First-principles data

bare WC(0001), ending in W, etch step HBr(g) → Br (on 3 W) + H (on 3 W) (HBr breaking its H-Br bond), 0.88 nm² cell by rev-vdW-DF2//r2SCAN+rVV10 (remark: not checked against measurements) -> reaction energy ΔE_r from the isolated reactants to the product -3.33 eV